{"formula": "In₂VO₄(AsO₄)", "sg": "#38", "case": "element: Li", "xc": "r2SCAN+rVV10", "calculated bandgap of the Li-filled structure [eV]": 0.00}